Calculated properties

Task: estimate the DFT-r2SCAN result for the (201̄) face of monoclinic BaHgCd₂GeS₆ [Cc].
Answer: surface energy per unit area 0.3 J/m2

Task: estimate the DFT-r2SCAN result for the (10-12) surface of TaWC2 [P63/mmc].
Answer: surface energy per unit area 3.0 J/m2

Q: What does DFT-r2SCAN give for the (011̄3) face of trigonal divanadium carbide [P3̄m1]?
A: The surface energy per unit area is 3.0 J/m2.

Task: estimate the DFT-r2SCAN result for the (102) surface of Zr2VAl3 [P4/mmm].
Answer: surface energy per unit area 1.8 J/m2

Task: estimate the DFT-r2SCAN result for the (111) surface of VMo2Si6 [C222].
Answer: surface energy per unit area 2.2 J/m2

Q: What does r²SCAN+rVV10 give for the (113) surface of Pd7PtIn2Al2 [Pmm2]?
A: The surface energy per unit area is 1.6 J/m2.

Task: estimate the r²SCAN+rVV10 result for the (011) surface of Y2CdSe4 [Cmc21] (remark: perhaps lowered by a distortion).
Answer: surface energy per unit area 0.7 J/m2

Q: What does DFT-PBEsol give for the (131) surface of Rh3In5SiTe [Fmm2]?
A: The surface energy per unit area is 1.0 J/m2.

Task: estimate the DFT-r2SCAN result for the (111) surface of LiIrAl2 [Fm-3m].
Answer: surface energy per unit area 1.4 J/m2

Task: estimate the r²SCAN+rVV10 result for the (130) face of tetragonal ordered Mg₀.₈Hg₀.₂S [I4/m].
Answer: surface energy per unit area 0.6 J/m2

Task: estimate the r²SCAN+rVV10 result for the (100) face of tetragonal Tl₅Te₃ [I4/mcm].
Answer: surface energy per unit area 0.4 J/m2

Task: estimate the DFT-r2SCAN result for the (10-10) surface of Ta2Co3Ga [P63/mmc].
Answer: surface energy per unit area 2.6 J/m2

Q: What does DFT-r2SCAN give for the (001) face of tetragonal CoOs₂Au₃Al₄ [P4/nmm] (non-spin-polarized)?
A: The surface energy per unit area is 1.1 J/m2.

Q: What does DFT-r2SCAN give for the (112) surface of MnCoGe [Pnma]?
A: The surface energy per unit area is 1.6 J/m2.

Q: What does DFT-r2SCAN give for the (011̄5) face of rhombohedral GdCu₅In [R3̄m]?
A: The surface energy per unit area is 1.4 J/m2.

Task: estimate the DFT-r2SCAN result for the (010) surface of HfTa2Ir2CuInSn2 [Imm2] (remark: may be polar).
Answer: surface energy per unit area 2.1 J/m2